DFT results

Within HSEsol, MnGa2SbO8 (Cmmm) is found to have a largest single-site spin moment (m_max) of 2.653 Bohr magnetons.
AgAlGeSe4 (I-4) was studied in WC, where its calculated lowest direct band-gap energy E_dir equals 1.274 eV.
Within HSE06, Y3ScGeBiS2 (Pm) (remark: without LO-TO splitting) is found to have an ω_max(Γ) of 279 cm^-1.
monoclinic Ba2LaNbO6 (C2/m) was studied in HSE06+BSE (remark: doubtful), where its exciton binding energy (lowest direct state) equals 0.835 eV, its excitation energy of the lowest-lying bright excitonic state equals 4.154 eV and its BSE refractive index at 589 nm equals 2.167.
Within r2SCAN, HfTiIr4Zn2 (I-4m2) (+1.6% biaxial strain in the (001) plane, other dimensions held) is found to have a N(E) within ~0.4 eV of E_F of 0.380 states/eV per atom, a strain-induced change in total energy of 10.68 meV per atom and an average of the two in-plane principal stresses (tension taken as positive) of 7.283 GPa.
cubic Ba2IrPdO6 (Fm-3m) was studied in PBEsol, where its mean nearest-neighbour distance equals 2.158 angstrom.
Within rev-vdW-DF2, monoclinic Hf2TiSe6 (C2/m) is found to have an average volume per atom of 24 Å^3/atom.
Within rev-vdW-DF2, trigonal Ge8SiC7 (P3m1) ((0001)-plane biaxial strain: +0.8%) is found to have an average volume per atom of 14 Å^3/atom.